DFT results

Within r2SCAN meta-GGA, orthorhombic Pd<sub>2</sub>ZnSi in Cmcm is found to have a real part of the dielectric function at 633 nm of -1.8 and a dielectric loss factor ε″ at 633 nm wavelength of 20.

Within r2SCAN meta-GGA, tetragonal PdAuZnAl in P4mm is found to have an average Bader volume of Pd of 19.7 Å^3, an average Bader volume of Au of 22.0 Å^3, an average Bader volume of Zn of 11.7 Å^3 and an average Bader volume of Al of 6.3 Å^3.